DFT results

Q: What does ωB97X-D3(BJ) (ωB97X-V for some structures) give for the reactant complex of the gas-phase oxidative addition Ru(C6H6) + H2O → RuH(C6H6)(OH) (triplet)?
A: The entropy at 298 K and 1 bar relative to the separated reactants is -97.1 J/(mol K).

Task: estimate the ωB97X-D3(BJ) result for the reactant complex of the gas-phase protolysis ScCl3 + CH3CH(CH3)OH → Sc(CH3CH(CH3)O)Cl2 + HCl (singlet).
Answer: entropy at 298 K and 1 bar relative to the separated reactants -163.4 J/(mol K) and total Hirshfeld charge on the first reactant's atoms -0.34 e

Task: estimate the ωB97X-D3(BJ) result for an intermediate species in the vapor-phase ligand exchange of AlH(CH3)2 with Al(C2H5)3 producing Al(C2H5)(CH3)2 and AlH(C2H5)2 (in the singlet state, with the new bonds and those yet to be cleaved).
Answer: entropy at 298 K and 1 bar relative to the separated reactants -193.4 J/(mol K), Al-Al distance (additional bond between the two reactants) 2.57 Å, Al-Al Mayer bond order (additional bond between the two reactants) 0.23 and total Hirshfeld charge on the first reactant's atoms -0.05 e

Q: What does ωB97X-D3(BJ) give for an intermediate species in the vapor-phase ligand exchange of RhCl(CO)2 with SiH(CH3)3 producing RhH(CO)2 and SiCl(CH3)3 (S = 0, its only reacting bonds being the original Rh–Cl and the newly formed Rh–H)?
A: The entropy at 298 K and 1 bar relative to the separated reactants is -168.1 J/(mol K), the Rh-Si distance (additional bond between the two reactants) is 2.33 Å, the Rh-Si Mayer bond order (additional bond between the two reactants) is 0.90 and the total Hirshfeld charge on the first reactant's atoms is 0.00 e.

Q: What does ωB97X-D3(BJ) give for the reactant complex of the gas-phase reaction CoCp(CO) + SiH(OSiH3)3 → CoH(Si(OSiH3)3)Cp(CO) (triplet; second reactant: a molecular model of a hydride; surface modeled: silica)?
A: The entropy at 298 K and 1 bar relative to the separated reactants is -189.9 J/(mol K), the Co-Si distance (additional bond between the two reactants) is 2.96 Å, the Co-Si Mayer bond order (additional bond between the two reactants) is 0.17, the Co-H distance (additional bond between the two reactants) is 1.90 Å, the Co-H Mayer bond order (additional bond between the two reactants) is 0.17 and the total Hirshfeld charge on the first reactant's atoms is -0.09 e.

Task: estimate the ωB97X-D3(BJ) result for the product complex of the gas-phase reaction Hf(CH3O)(MeCp)2(CH3) + Si(NH2)4 → Hf(NHSi(NH2)3)(MeCp)2(CH3) + CH3OH (singlet; second reactant: a molecular model of an amino group; surface modeled: silicon nitride).
Answer: entropy at 298 K and 1 bar relative to the separated reactants -179.5 J/(mol K) and total Hirshfeld charge on the first reactant's atoms 0.10 e

Q: What does ωB97X-D3(BJ) give for the pre-reaction complex of the gas-phase insertion TaCl5 + SiCl2 → Ta(SiCl3)Cl4 (multiplicity = 1)?
A: The entropy at 298 K and 1 bar relative to the separated reactants is -166.3 J/(mol K), the Ta-Cl distance (additional bond between the two reactants) is 2.53 Å, the Ta-Cl Mayer bond order (additional bond between the two reactants) is 0.58 and the total Hirshfeld charge on the first reactant's atoms is 0.02 e.

Task: estimate the ωB97X-D3(BJ) result for the reactant complex of the gas-phase reaction Ru(chd)(CO)2 + Si(OOH)(OSiH3)3 → RuH(OOSi(OSiH3)3)(chd)(CO)2 (singlet; second reactant: a molecular model of a hydroperoxide; surface modeled: silica; chd: 1,3-cyclohexadiene).
Answer: entropy at 298 K and 1 bar relative to the separated reactants -219.1 J/(mol K), Ru-Si distance (additional bond between the two reactants) 2.38 Å, Ru-Si Mayer bond order (additional bond between the two reactants) 0.74, Ru-H distance (additional bond between the two reactants) 1.64 Å, Ru-H Mayer bond order (additional bond between the two reactants) 0.57 and total Hirshfeld charge on the first reactant's atoms 0.21 e

Task: estimate the ωB97X-D3(BJ) result for an intermediate of the gas-phase insertion RhCl(CO)2 + SiF2 → Rh(SiClF2)(CO)2 (singlet, with both the old and the new bonds).
Answer: entropy at 298 K and 1 bar relative to the separated reactants -174.9 J/(mol K) and total Hirshfeld charge on the first reactant's atoms 0.01 e

Q: What does ωB97X-D3(BJ) give for the gas-phase adduct of RhCl(PF3)2 with HCOOH preceding protonolysis to Rh(HCOO)(PF3)2 and HCl (multiplicity = 1)?
A: The entropy at 298 K and 1 bar relative to the separated reactants is -180.0 J/(mol K) and the total Hirshfeld charge on the first reactant's atoms is -0.08 e.

Task: estimate the ωB97X-D3(BJ) result for an intermediate of the gas-phase ligand exchange WH2Cp2 + AlCl3 → WH2CpCl + AlCpCl2 (singlet, with both the old and the new bonds).
Answer: entropy at 298 K and 1 bar relative to the separated reactants -177.3 J/(mol K) and total Hirshfeld charge on the first reactant's atoms 0.27 e

Task: estimate the ωB97X-D3(BJ) result for the gas-phase encounter complex of SiCl3(CH2CH2CH3) and Si(O)(OSiH3)3 leading to SiCl3(CH2CHCH3) and Si(OH)(OSiH3)3 (doublet; second reactant: a molecular model of a non-bridging oxygen, which is an Si-O radical; surface modeled: silica).
Answer: entropy at 298 K and 1 bar relative to the separated reactants -205.9 J/(mol K), total Hirshfeld charge on the first reactant's atoms 0.11 e and net spin population on the first reactant's atoms 0.04

Q: What does ωB97X-D3(BJ) give for the gas-phase encounter complex of HfI4 and SiF(OSiH3)3 leading to HfFI3 and SiI(OSiH3)3 (singlet; second reactant: a molecular model of a fluoride; surface modeled: silica)?
A: The entropy at 298 K and 1 bar relative to the separated reactants is -208.7 J/(mol K), the Hf-O distance (additional bond between the two reactants) is 2.34 Å, the Hf-O Mayer bond order (additional bond between the two reactants) is 0.27 and the total Hirshfeld charge on the first reactant's atoms is -0.14 e.

Q: What does ωB97X-D3(BJ) (ωB97X-V for some structures) give for an intermediate of the gas-phase ligand exchange MoBr4 + BH3 → MoHBr3 + BH2Br (triplet, with both the old and the new bonds)?
A: The entropy at 298 K and 1 bar relative to the separated reactants is -139.3 J/(mol K).

Q: What does ωB97X-D3(BJ) give for the product complex of the gas-phase silylation CuCl + Si2Cl6 → Cu(SiCl3) + SiCl4 (singlet)?
A: The entropy at 298 K and 1 bar relative to the separated reactants is -133.0 J/(mol K), the Cu-Cl distance (additional bond between the two reactants) is 2.31 Å, the Cu-Cl Mayer bond order (additional bond between the two reactants) is 0.40 and the total Hirshfeld charge on the first reactant's atoms is 0.17 e.

Q: What does ωB97X-D3(BJ) give for the reactant complex of the gas-phase reaction Hf(CH3)2Cp2 + Si(OH)2(OSiH3)2 → Hf(OSi(OH)(OSiH3)2)(CH3)Cp2 + CH4 (singlet; second reactant: a molecular model of a geminal silanol; surface modeled: silica)?
A: The entropy at 298 K and 1 bar relative to the separated reactants is -199.6 J/(mol K) and the total Hirshfeld charge on the first reactant's atoms is 0.05 e.

Q: What does ωB97X-D3(BJ) give for the product complex of the gas-phase ligand exchange WOCl4 + AlI3 → WOCl3I + AlClI2 (singlet)?
A: The entropy at 298 K and 1 bar relative to the separated reactants is -175.4 J/(mol K), the Cl-Al distance (additional bond between the two reactants) is 2.27 Å, the Cl-Al Mayer bond order (additional bond between the two reactants) is 0.67 and the total Hirshfeld charge on the first reactant's atoms is 0.03 e.

Task: estimate the ωB97X-D3(BJ) result for the reactant complex of the gas-phase reaction Ru(cyclo[CHCHCHCHN])(EtCp) + Si(OH)(NH2)3 → Ru(cyclo[CHCHCHCHN])(OSi(NH2)3) + EtCpH (singlet; second reactant: a molecular model of a silanol on nitride; surface modeled: silicon nitride; EtCpH: 1-ethylcyclopentadiene).
Answer: entropy at 298 K and 1 bar relative to the separated reactants -180.9 J/(mol K) and total Hirshfeld charge on the first reactant's atoms 0.08 e

Task: estimate the ωB97X-D3(BJ) result for the product complex of the gas-phase reaction Si(CH3)3(NHSi(CH3)3) + Si(OH)(OSiH3)3 → Si(OH)(CH3)3 + Si(CH3)3(NHSi(OSiH3)3) (singlet; second reactant: a molecular model of a lone silanol; surface modeled: silica).
Answer: entropy at 298 K and 1 bar relative to the separated reactants -218.3 J/(mol K) and total Hirshfeld charge on the first reactant's atoms 0.14 e

Q: What does ωB97X-D3(BJ) give for the reactant complex of the gas-phase abstraction Ru(C6H6)(chd) + NH2 → Ru(cyclo[CH2CHCHCHCHCH])(C6H6) + NH3 (doublet; chd: 1,3-cyclohexadiene)?
A: The entropy at 298 K and 1 bar relative to the separated reactants is -121.9 J/(mol K), the total Hirshfeld charge on the first reactant's atoms is 0.01 e and the net spin population on the first reactant's atoms is 0.01.

Q: What does ωB97X-D3(BJ) give for the reactant complex of the gas-phase reaction Hf(CH3O)(MeCp)2(CH3) + SiH3NHSiH3 → Hf(N(SiH3)2)(MeCp)2(CH3) + CH3OH (singlet; second reactant: a molecular model of an imide bridge; surface modeled: silicon nitride)?
A: The entropy at 298 K and 1 bar relative to the separated reactants is -175.1 J/(mol K) and the total Hirshfeld charge on the first reactant's atoms is 0.09 e.

Q: What does ωB97X-D3(BJ) give for an intermediate of the gas-phase ligand exchange Ni(CH2CHCH2)Cp + BH3 → NiHCp + BH2CH2CHCH2 (singlet, with both the old and the new bonds)?
A: The entropy at 298 K and 1 bar relative to the separated reactants is -155.5 J/(mol K), the Ni-B distance (additional bond between the two reactants) is 2.32 Å, the Ni-B Mayer bond order (additional bond between the two reactants) is 0.28 and the total Hirshfeld charge on the first reactant's atoms is 0.25 e.

Q: What does ωB97X-D3(BJ) give for the reactant-complex minimum on the gas-phase potential energy surface for the silylation MoI4 + SiH4 → Mo(SiH3)I3 + HI (S = 1)?
A: The entropy at 298 K and 1 bar relative to the separated reactants is -90.9 J/(mol K), the total Hirshfeld charge on the first reactant's atoms is 0.06 e and the net spin population on the first reactant's atoms is 2.00.

Q: What does ωB97X-D3(BJ) give for the product complex of the gas-phase reaction HfCpCl3 + Si(NH2)4 → Hf(NH2)CpCl2 + SiCl(NH2)3 (singlet; second reactant: a molecular model of an amino group; surface modeled: silicon nitride)?
A: The entropy at 298 K and 1 bar relative to the separated reactants is -232.9 J/(mol K), the Hf-N distance (additional bond between the two reactants) is 2.35 Å, the Hf-N Mayer bond order (additional bond between the two reactants) is 0.54 and the total Hirshfeld charge on the first reactant's atoms is -0.28 e.